Simulation summary

- Rb2CdGeI6 (R-3): r2SCAN+rVV10 I quadrupolar coupling constant C_Q (absolute value) 704 MHz, maximum iodine nuclear quadrupole resonance (NQR) frequency 211 MHz
- MgCoCr4O8 (#216): DFT-HSE06 calculated smallest direct band-gap energy E_g,dir 4.47 eV